{"compound": "Ge2Si3C2", "space_group": "R3m", "system": "at 3 GPa", "method": "PBEsol", "atomic volume [Å³ per atom]": 14.3}
{"compound": "MnLi4Au", "space_group": "Cmmm", "method": "PBEsol", "remark": "not the ground state", "computed E_gap [eV]": 0.00}
{"compound": "TaN (tantalum nitride)", "space_group": "P-62m", "system": "shear strain of +2.4% between the [1-100] and [11-20] directions", "method": "r²SCAN", "density of electronic states g(E) within roughly 0.2 eV on either side of the Fermi level [states/eV per atom]": 0.088, "strain energy [meV/atom]": 3.485, "shearing stress (τ) [GPa]": 4.074}
{"compound": "Ti2Mo2C3N", "space_group": "R-3m", "system": "at the lattice parameters of Ti2Cr2C3N", "method": "r²SCAN+rVV10", "density of electronic states g(E) within roughly 0.2 eV on either side of the Fermi level [states/eV per atom]": 0.278}